DFT results

| formula | system | method | remark | result |
|---|---|---|---|---|
| methylated amorphous SiO2 (a model of SiOCH), with 2.8 Si-CH3 and 1.4 OH per nm² | reaction [C4H10O3Si]H* + RuO4 → [C4H10O3Si]ORuO2(OH)* at a full inhibitor layer of butyltrihydroxysilane (bound by Si(nBu)(OH)3 → SiC4H11O3* + H*; 2.8 per nm²), 1.45 nm² cell | r²SCAN+rVV10 | not checked against measurements; an unconfirmed saddle; one patch of a glass that a learned potential made; the slab may have a lower form | transition-state energy (relative to the separated reactants) 0.51 eV; activation barrier (from the adsorbed state) 1.04 eV |
| amorphous Si3N4 with 4.3 NH2 and 4.3 NH per nm² | reaction [C5H7O2]* + RuO4 → [C5H7O2]O2RuO2* at a full inhibitor layer of acetylacetone (enol) (bound by Hacac + NH2* → C5H7O2* + NH3; 3.4 per nm²), 1.16 nm² cell | r²SCAN+rVV10 | not checked against measurements; its edge-sharing tetrahedra may be unusually reactive; one patch of a glass that a learned potential made; the slab has a lower form | transition-state energy (relative to the separated reactants) -0.31 eV; activation barrier (from the adsorbed state) 0.18 eV; reaction energy (from the separated reactants to the adsorbed products) -1.84 eV |
| clean (0001) facet of Ru | reaction Ru(PhEt)(Et-chd) → Ru(PhEt)* + Et-chd* (Ru(PhEt)(Et-chd) = (1-ethyl-1,4-cyclohexadiene)(ethylbenzene)ruthenium) at a full inhibitor layer of 3-hexyne (bound by hexyne → C6H9* + ½ H2; 3.2 per nm²), supercell area of 1.57 nm² | r²SCAN+rVV10 | not checked against measurements; a structure isn't fully relaxed; from a constrained structure, not a true saddle; its electronic state is in doubt; the inhibitors move aside, over an unknown barrier | transition-state energy (relative to the separated reactants) 7.25 eV; activation barrier (from the adsorbed state) 8.04 eV; shift of the transition-state energy by the inhibitor (inhibited less uninhibited surface, each at its best site) 9.36 eV |
| amorphous HfO2 with 6.7 OH per nm² | reaction Hf(NMe2)4 → HfC8H24N4(H)* (in which the surface's O-H bond parts, with what it took from the surface in brackets; Hf(NMe2)4 = tetrakis(dimethylamido)hafnium) at a full inhibitor layer of butylamine (bound by BuNH2 + OH* → C4H10N* + H2O; 4.2 per nm²), 1.19 nm² cell | rev-vdW-DF2//r²SCAN+rVV10 | not checked against measurements; an unconfirmed saddle; one patch of a glass that a learned potential made | transition-state energy (relative to the separated reactants) 0.43 eV; activation barrier (from the adsorbed state) 1.08 eV; shift of the transition-state energy by the inhibitor (inhibited less uninhibited surface, each at its best site) 2.31 eV |
| a-Al2O3 with an OH site density of 7.2 sites/nm² | reaction PhCOOH → C7H5O2* + H* (by O-H scission; PhCOOH = benzoic acid), supercell area of 1.11 nm² | r²SCAN+rVV10 | this method missed its lab check on barriers; one patch of a glass that a learned potential made; other bonds change too; the slab has a lower form | transition-state energy (relative to the separated reactants) -1.38 eV |
| clean (110) facet of W | reaction [C4H3N]H* + HfCl4 → [C4H3N]HfCl3* + HCl at a full inhibitor layer of pyrrole (bound by pyrrole → C4H4N* + ½ H2; 4.7 per nm²), supercell area of 1.48 nm² | rev-vdW-DF2//r²SCAN+rVV10 | not checked against measurements | transition-state energy (relative to the separated reactants) 0.66 eV; activation barrier (from the adsorbed state) 1.22 eV; reaction energy (from the separated reactants to the separated products) 0.71 eV |